First-principles data

[r²SCAN+rVV10] PdBi₂ (P4/mmm, #123): ΔE_f = -0.1 eV atom⁻¹
[PBE0] Mg₂Ti₃O₈ (P1̄, #2): ΔE_f = -3.1 eV atom⁻¹
[r²SCAN+U] Cu₃In₂CmO₆ (C2/m, #12): ΔE_f = -1.7 eV atom⁻¹
[HSE06] ZnAlSiAsTe₃ (Cm, #8): ΔE_f = -0.4 eV atom⁻¹